Calculated properties

- single tin adatom at an A-type step, with its square microfacet, on Co(0001): transition-state theory on r2SCAN+rVV10 with RPBE's prefactor (remark: this method missed its lab check on barriers) rate per path of descending the step by a hop (25 °C) 26 s⁻¹, rate per path of descending the step by a hop (100 °C) 3200 s⁻¹, rate per path of descending the step by a hop (250 °C) 790000 s⁻¹, rate per path of descending the step by a hop (400 °C) 1.7e+07 s⁻¹
- isolated Ti(ads) at step B (triangular microfacet) of Cu(111): transition-state theory on r2SCAN+rVV10 (remark: this method missed its lab check on barriers) rate per path of descending the step by a hop (25 °C) 0.060 s⁻¹, rate per path of descending the step by a hop (100 °C) 30 s⁻¹, rate per path of descending the step by a hop (250 °C) 35000 s⁻¹, rate per path of descending the step by a hop (400 °C) 1.8e+06 s⁻¹
- isolated W(ads) at step B (triangular microfacet) of Re(0001): transition-state theory on r2SCAN+rVV10 (remark: this method missed its lab check on barriers) rate per path of descending the step by a hop (25 °C) 1.7e-16 s⁻¹, rate per path of descending the step by a hop (100 °C) 8e-11 s⁻¹, rate per path of descending the step by a hop (250 °C) 0.00023 s⁻¹, rate per path of descending the step by a hop (400 °C) 0.90 s⁻¹